We ran r2SCAN with half a core hole on an O atom (neighbours Ga at 1.84 Å (which has 4 O), Ga at 1.85 Å (4 O), In at 2.21 Å (6 O)) in InGaZnO₄ in the amorphous phase (pristine structure from quench run 8, 1 eV line broadening, absolute energy scale set by the measured peak of ZnO) (remark: such values missed their lab check; a learned potential made the glass) and found that its rising-edge energy at 0.25 Mb in the O K-edge absorption spectrum is 532.58 eV, its O K-edge XAS centroid (528–548 eV) is 538.78 eV, its photon energy of the 1st of 3 absorption maxima at the oxygen K edge is 535.4 eV, its O K-edge photoabsorption peak location (no. 2 of 3) is 537.1 eV and its O K-edge XAS peak energy E_peak (3rd of 3) is 545.2 eV.